Simulation summary

Formula	Case	Functional	Remark	Result
tetragonal polymorph of ZrO$_2$ (P42/nmc) with cerium replacing 12.5% of the host cations	clamped to the polar phase's (111) plane at +2% biaxial strain, in its own lowest orientation, one quasi-random Zr28Ce4O64 cell	r2SCAN+rVV10	the tetragonal cell is distorted, and is tetragonal only on average	mean Born dynamical charge of Ce 5.46 e; mean Born dynamical charge of Zr 5.45 e; mean Born dynamical charge of O -2.72 e
tetragonal polymorph of Hf$_{0.5}$Zr$_{0.5}$O$_2$ (P42/nmc) with cerium replacing 6.25% of the host cations	stress-free, one quasi-random Hf15Zr15Ce2O64 cell	r2SCAN+rVV10	-	mean Born dynamical charge of Ce 5.37 e; mean Born dynamical charge of Hf 5.35 e; mean Born dynamical charge of Zr 5.44 e; mean Born dynamical charge of O -2.70 e